Simulation summary

the gas-phase reaction MoI3 → MoI2 + I was studied in a collision-limit estimate on ωB97M(2)//PBE0-D3(BJ) with Lindemann falloff (remark: not checked against measurements), where its log10 of the upper-bound rate coefficient in s⁻¹ (300 °C, 100 Pa N$_{2}$ buffer gas) equals -10.3. the gas-phase reaction Ti(C6H6)2 → Ti(C6H6) + C6H6 was studied in a collision-limit estimate on PBE0-D3(BJ) with Lindemann falloff (remark: not checked against measurements; a ground state's spin is unsure; the products need a change of spin), where its log10 of the upper-bound rate coefficient in s⁻¹ (300 °C, 100 Pa N$_{2}$ buffer gas) equals -7.3. Within a collision-limit estimate on PBE0-D3(BJ) with Lindemann falloff, the gas-phase reaction MoCp(CO)2(NO) → Mo(CO)2(NO) + Cp (remark: not checked against measurements) is found to have a log10 of the upper-bound rate coefficient in s⁻¹ (300 °C, 100 Pa N$_{2}$ buffer gas) of -23.1. the gas-phase reaction NbBr5 → NbBr4 + Br was studied in a collision-limit estimate on ωB97M-V//PBE0-D3(BJ) with Lindemann falloff (remark: not checked against measurements; unsure, as CCSD(T) disagrees), where its log10 of the upper-bound rate coefficient in s⁻¹ (300 °C, 100 Pa N$_{2}$ buffer gas) equals -0.4. the gas-phase reaction cyclo[CHCHCHCHCHCHCHCH] → cyclo[CCHCHCHCHCHCHCH] + H was studied in a collision-limit estimate on ωB97M(2)//PBE0-D3(BJ) with Lindemann falloff (remark: not checked against measurements), where its log10 of the upper-bound rate coefficient in s⁻¹ (300 °C, 100 Pa N$_{2}$ buffer gas) equals -19.9. the gas-phase reaction Al(iPr-amd)Cl2 → AlCl2 + iPr-amd (iPr-amd: N,N'-diisopropylacetamidinate) was studied in a collision-limit estimate on ωB97M(2)//PBE0-D3(BJ) with Lindemann falloff (remark: not checked against measurements), where its log10 of the upper-bound rate coefficient in s⁻¹ (300 °C, 100 Pa N$_{2}$ buffer gas) equals -28.0. Within a collision-limit estimate on r2SCAN-D4//PBE0-D3(BJ) with Lindemann falloff, the gas-phase reaction CH3CHCH2 → CH2CH + CH3 (remark: not checked against measurements) is found to have a log10 of the upper-bound rate coefficient in s⁻¹ (300 °C, 100 Pa N$_{2}$ buffer gas) of -17.1. the gas-phase reaction SiH(CH3)3 → SiH(CH3)2 + CH3 was studied in a collision-limit estimate on r2SCAN-D4//PBE0-D3(BJ) with Lindemann falloff (remark: not checked against measurements), where its log10 of the upper-bound rate coefficient in s⁻¹ (300 °C, 100 Pa N$_{2}$ buffer gas) equals -13.2.